Simulation summary

MACE-MPA-0 (machine-learned potential) predicts that In2Al2AsSb3 in R3m (on the lattice of In2Al2PSb3) (remark: without LO-TO splitting) has a highest phonon wavenumber at q = 0 (without LO–TO splitting) of 326 cm^-1.